DFT results

Q: What does r²SCAN+SOC give for the (110) surface of PtAg5 in P4/mmm (4.0 Å film) (remark: doubtful)?
A: The electronic DOS in a window of about ±0.2 eV centered on the Fermi energy is 0.428 states/eV per atom.

Task: estimate the SevenNet-l3i5 (machine-learned potential) result for tetragonal SrLa$_{4}$Mg in P4/mmm.
Answer: atomic volume 37.1 Å³ per atom

Task: estimate the PBEsol result for the (110) surface of V4Pt5Au in P4/mmm (3.8 Å film).
Answer: electronic DOS in a window of about ±0.2 eV centered on the Fermi energy 1.202 states/eV per atom

Task: estimate the r2SCAN result for the (100) tetragonal SrTe$_{3}$ surface in P$\bar{4}$2$_{1}$m (3.9-Å-thick slab).
Answer: surface formation energy 0.31 J/m²

Task: estimate the SevenNet-l3i5 (machine-learned potential) result for orthorhombic NiAuSn$_{2}$ in Pmmn.
Answer: incompressibility 82 GPa

Task: estimate the LDA result for trigonal Mo$_{5}$Cr$_{3}$N$_{8}$ in P3m1 (remark: doubtful: it includes the strain energy of another functional's geometry).
Answer: heat of formation -1.06 eV per atom

Q: What does AM05 give for hexagonal Mg$_{3}$Y$_{3}$CuZn$_{2}$ in P$\bar{6}$2m?
A: The electronic DOS in a window of about ±0.2 eV centered on the Fermi energy is 0.893 states/eV per atom.

Task: estimate the r²SCAN+SOC result for the (010) monoclinic BaScAuSe$_{3}$ surface in P2$_{1}$/m (8.1-Å-thick slab).
Answer: electron affinity χ 3.06 eV

Q: What does rev-vdW-DF2 give for the (100) orthorhombic Si$_{2}$GeSn surface in Ama2 (12.1 Å thick hydrogen-passivated film)?
A: The electron affinity χ is 3.93 eV.

Task: estimate the BEEF-vdW result for orthorhombic PtSbSe in Pmn2$_{1}$ (remark: doubtful: the average over energy may be far from the value at the Fermi level itself, and can even change the other way).
Answer: electronic DOS in a window of about ±0.4 eV centered on the Fermi energy 0.452 states/eV per atom

Q: What does LDA give for the (11$\bar{2}$0) hexagonal Mg$_{3}$Ga surface in P$\bar{6}$m2 (4.8-Å-thick slab) (remark: doubtful: it includes the strain energy of another functional's geometry)?
A: The surface formation energy is 0.79 J/m².

Q: What does PBEsol give for orthorhombic Sc$_{2}$Se$_{2}$Te in Immm?
A: The orientationally averaged effective hole mass (harmonic average) is 0.212 m₀, the Hill-averaged shear modulus G$_{H}$ is 30.00 GPa, the modulus of elasticity (Hill average) is 73.73 GPa, the Poisson's ratio (Voigt–Reuss–Hill average) is 0.229 and the longitudinal acoustic velocity (polycrystalline average) is 4.202 km/s.

Task: estimate the r2SCAN result for trigonal Co$_{2}$NiGa$_{3}$ in P$\bar{3}$m1 (remark: doubtful).
Answer: atomic volume 11.8 Å³ per atom

Q: What does LDA give for Zr$_{3}$AlC$_{2}$ MAX phase?
A: The electronic DOS in a window of about ±0.4 eV centered on the Fermi energy is 0.315 states/eV per atom.

Task: estimate the PBEsol result for the (010) monoclinic RuIr$_{2}$Co surface in Cm (6.7-Å-thick slab).
Answer: electronic DOS in a window of about ±0.2 eV centered on the Fermi energy 1.587 states/eV per atom, degree of spin polarisation around E$_{F}$ -9.55 % and largest local spin magnetic moment μ$_{spin}$ 1.612 Bohr magnetons

Q: What does LDA give for the (10$\bar{1}$0) hexagonal Cu$_{5}$In surface in P$\bar{6}$2m (4.0-Å-thick slab) (remark: doubtful: it includes the strain energy of another functional's geometry)?
A: The surface formation energy is 2.20 J/m².